First-principles data

| Formula | Space group | Method | Result |
|---|---|---|---|
| Cu3CsO2 | P-3m1 | r2SCAN | Cs 5p orbital occupancy per atom 6.0; centroid of the occupied Cs 5p PDOS (E_VBM = 0) -8.85 eV; Cu 3d orbital occupancy per atom 9.6; centroid of the occupied Cu 3d PDOS (E_VBM = 0) -2.32 eV; O 2p orbital occupancy per atom 5.1; centroid of the occupied O 2p PDOS (E_VBM = 0) -4.78 eV |
| YGa2Al | P4/mmm | r2SCAN | Y 4d orbital occupancy per atom 2.6; mean energy of the filled yttrium 4d states measured from the Fermi level -2.62 eV; Ga 4s orbital occupancy per atom 1.1; mean energy of the filled gallium 4s states measured from the Fermi level -6.28 eV; Ga 4p orbital occupancy per atom 2.0; mean energy of the filled gallium 4p states measured from the Fermi level -3.17 eV |
| RbPuGeS4 | P-1 | r2SCAN+rVV10 | Rb 4p orbital occupancy per atom 6.0; centroid of the occupied Rb 4p PDOS (E_VBM = 0) -11.00 eV; Pu 6d orbital occupancy per atom 1.9; Pu 5f orbital occupancy per atom 5.3; centroid of the occupied Pu 5f PDOS (E_VBM = 0) -0.65 eV; Ge 4s orbital occupancy per atom 1.1 |
| ScY2Te | Amm2 | r2SCAN+rVV10 | Y 4d orbital occupancy per atom 2.3; mean energy of the filled yttrium 4d states measured from the Fermi level -1.48 eV; Sc 3d orbital occupancy per atom 1.8; mean energy of the filled scandium 3d states measured from the Fermi level -1.17 eV; Te 5s orbital occupancy per atom 1.6; mean energy of the filled tellurium 5s states measured from the Fermi level -12.72 eV |
| CoHf4Ge | I422 | r2SCAN | Hf 5d orbital occupancy per atom 3.1; mean energy of the filled hafnium 5d states measured from the Fermi level -1.77 eV; Co 3d orbital occupancy per atom 7.8; mean energy of the filled cobalt 3d states measured from the Fermi level -2.23 eV; Ge 4s orbital occupancy per atom 1.3; mean energy of the filled germanium 4s states measured from the Fermi level -9.41 eV |
| C16H32CoN6O14 | P-1 | r2SCAN+rVV10 | C 2p orbital occupancy per atom 2.6; centroid of the occupied C 2p PDOS (E_VBM = 0) -5.88 eV; O 2p orbital occupancy per atom 4.9; centroid of the occupied O 2p PDOS (E_VBM = 0) -5.04 eV |
| YScRuPt | P4mm | r2SCAN | Pt 5d orbital occupancy per atom 9.0; mean energy of the filled platinum 5d states measured from the Fermi level -3.63 eV |
| PdZrGe | Pnma | r2SCAN | Ge 4p orbital occupancy per atom 3.1; mean energy of the filled germanium 4p states measured from the Fermi level -3.31 eV |
| Ga2AgNiLa | P4/nmm | r2SCAN | Ag 4d orbital occupancy per atom 9.7; mean energy of the filled silver 4d states measured from the Fermi level -5.03 eV; Ga 4s orbital occupancy per atom 1.2; mean energy of the filled gallium 4s states measured from the Fermi level -6.35 eV; Ga 4p orbital occupancy per atom 2.3; mean energy of the filled gallium 4p states measured from the Fermi level -2.46 eV |
| SnRh2RuSc4 | R-3m | r2SCAN | Sc 3d orbital occupancy per atom 1.8; mean energy of the filled scandium 3d states measured from the Fermi level -2.31 eV; Ru 4d orbital occupancy per atom 7.6; mean energy of the filled ruthenium 4d states measured from the Fermi level -2.20 eV; Rh 4d orbital occupancy per atom 8.4; mean energy of the filled rhodium 4d states measured from the Fermi level -2.69 eV |
| YNiRuSi2 | I-4m2 | r2SCAN | Y 4d orbital occupancy per atom 2.2; mean energy of the filled yttrium 4d states measured from the Fermi level -2.96 eV; Ni 3d orbital occupancy per atom 8.8; mean energy of the filled nickel 3d states measured from the Fermi level -2.60 eV; Ru 4d orbital occupancy per atom 7.6; mean energy of the filled ruthenium 4d states measured from the Fermi level -2.98 eV |
| ordered Mg0.5Zn0.5Ir | C2/m | r2SCAN | Ir 5d orbital occupancy per atom 8.3; mean energy of the filled iridium 5d states measured from the Fermi level -2.85 eV; Zn 3d orbital occupancy per atom 10; mean energy of the filled zinc 3d states measured from the Fermi level -7.62 eV |
| ordered Rb0.2K0.8Cl | C2/m | r2SCAN+rVV10 | Rb 4p orbital occupancy per atom 6.0; centroid of the occupied Rb 4p PDOS (E_VBM = 0) -8.12 eV; K 3p orbital occupancy per atom 6.0; centroid of the occupied K 3p PDOS (E_VBM = 0) -10.82 eV; Cl 3p orbital occupancy per atom 5.8; centroid of the occupied Cl 3p PDOS (E_VBM = 0) -0.41 eV |
| ZrPd6Ag | P4/mmm | r2SCAN | Zr 4d orbital occupancy per atom 2.7; mean energy of the filled zirconium 4d states measured from the Fermi level -3.00 eV; Pd 4d orbital occupancy per atom 9.3; mean energy of the filled palladium 4d states measured from the Fermi level -2.58 eV; Ag 4d orbital occupancy per atom 9.8; mean energy of the filled silver 4d states measured from the Fermi level -4.29 eV |
| Ga3Ru4Mn | I4/mmm | r2SCAN | Ga 4p orbital occupancy per atom 2.1; mean energy of the filled gallium 4p states measured from the Fermi level -3.83 eV |
| PbAgF4 | I4/mcm | r2SCAN | F 2p orbital occupancy per atom 5.6; centroid of the occupied F 2p PDOS (E_VBM = 0) -3.30 eV |
| C10H7NO2 | P-1 | r2SCAN+rVV10 | N 2p orbital occupancy per atom 3.5; centroid of the occupied N 2p PDOS (E_VBM = 0) -4.19 eV |
| Zn2Ag3Sr3 | Cmcm | r2SCAN | Ag 4d orbital occupancy per atom 9.9; mean energy of the filled silver 4d states measured from the Fermi level -5.07 eV; Zn 3d orbital occupancy per atom 10; mean energy of the filled zinc 3d states measured from the Fermi level -7.49 eV |
| RhNi8La3 | R-3m | r2SCAN | Rh 4d orbital occupancy per atom 8.3; mean energy of the filled rhodium 4d states measured from the Fermi level -2.59 eV |
| PdNi7Si8 | P-1 | r2SCAN | Ni 3d orbital occupancy per atom 8.9; mean energy of the filled nickel 3d states measured from the Fermi level -3.03 eV; Pd 4d orbital occupancy per atom 9.2; mean energy of the filled palladium 4d states measured from the Fermi level -5.05 eV; Si 3p orbital occupancy per atom 2.9; mean energy of the filled silicon 3p states measured from the Fermi level -4.71 eV |
| NaNpO5C | Pmn21 | r2SCAN+U | O 2p orbital occupancy per atom 4.6; centroid of the occupied O 2p PDOS (E_VBM = 0) -3.82 eV |
| Bi4Ba8O17 | Cm | r2SCAN | O 2p orbital occupancy per atom 5.2; centroid of the occupied O 2p PDOS (E_VBM = 0) -2.23 eV |
| ordered Cs0.25K0.75Br | Cmmm | r2SCAN+rVV10 | Cs 5p orbital occupancy per atom 6.0; centroid of the occupied Cs 5p PDOS (E_VBM = 0) -6.19 eV; K 3p orbital occupancy per atom 6.0; centroid of the occupied K 3p PDOS (E_VBM = 0) -11.60 eV; Br 4p orbital occupancy per atom 5.8; centroid of the occupied Br 4p PDOS (E_VBM = 0) -0.49 eV |
| Al2Au8Mg | P-1 | r2SCAN | Au 5d orbital occupancy per atom 9.7; mean energy of the filled gold 5d states measured from the Fermi level -4.92 eV; Al 3p orbital occupancy per atom 2.6; mean energy of the filled aluminum 3p states measured from the Fermi level -4.35 eV |
| AlFeCa2AsO3 | P4/nmm | r2SCAN | Fe 3d orbital occupancy per atom 6.7; mean energy of the filled iron 3d states measured from the Fermi level -3.21 eV; Al 3p orbital occupancy per atom 0.7; mean energy of the filled aluminum 3p states measured from the Fermi level -6.28 eV; As 4s orbital occupancy per atom 1.7; mean energy of the filled arsenic 4s states measured from the Fermi level -11.76 eV |
| Nb2CrO6 | C2/m | r2SCAN+U | Cr 3d orbital occupancy per atom 4.3; centroid of the occupied Cr 3d PDOS (E_VBM = 0) -1.69 eV; Nb 4d orbital occupancy per atom 2.6; centroid of the occupied Nb 4d PDOS (E_VBM = 0) -6.01 eV; O 2p orbital occupancy per atom 4.9; centroid of the occupied O 2p PDOS (E_VBM = 0) -4.82 eV |
| CdTlBr2Cl | P4/mmm | r2SCAN+rVV10 | Tl 6s orbital occupancy per atom 2.0; centroid of the occupied Tl 6s PDOS (E_VBM = 0) -3.58 eV; Tl 6p orbital occupancy per atom 0.7; Cd 4d orbital occupancy per atom 10; centroid of the occupied Cd 4d PDOS (E_VBM = 0) -7.24 eV; Br 4p orbital occupancy per atom 5.6 |
| Pt9NbY2 | P4/mmm | r2SCAN | Y 4d orbital occupancy per atom 2.2; mean energy of the filled yttrium 4d states measured from the Fermi level -3.51 eV; Nb 4d orbital occupancy per atom 4.0; mean energy of the filled niobium 4d states measured from the Fermi level -3.93 eV; Pt 5d orbital occupancy per atom 9.0; mean energy of the filled platinum 5d states measured from the Fermi level -3.39 eV |
| Cs2B6H6 | Fm-3m | r2SCAN | Cs 5p orbital occupancy per atom 6.0; centroid of the occupied Cs 5p PDOS (E_VBM = 0) -7.23 eV; B 2p orbital occupancy per atom 2.6; centroid of the occupied B 2p PDOS (E_VBM = 0) -2.40 eV; H 1s orbital occupancy per atom 1.0; centroid of the occupied H 1s PDOS (E_VBM = 0) -3.78 eV |
| Cs3OCl | Pnma | r2SCAN+rVV10 | Cs 5p orbital occupancy per atom 5.9; centroid of the occupied Cs 5p PDOS (E_VBM = 0) -8.65 eV; O 2p orbital occupancy per atom 5.4; centroid of the occupied O 2p PDOS (E_VBM = 0) -0.23 eV; Cl 3p orbital occupancy per atom 5.8; centroid of the occupied Cl 3p PDOS (E_VBM = 0) -3.58 eV |
| Zn3CuSr2Ge4 | P-4m2 | r2SCAN | Ge 4p orbital occupancy per atom 3.7; mean energy of the filled germanium 4p states measured from the Fermi level -2.74 eV |
| Zn5Ni | P-62m | r2SCAN | Ni 3d orbital occupancy per atom 9.1; mean energy of the filled nickel 3d states measured from the Fermi level -1.65 eV; Zn 3d orbital occupancy per atom 10; mean energy of the filled zinc 3d states measured from the Fermi level -7.82 eV |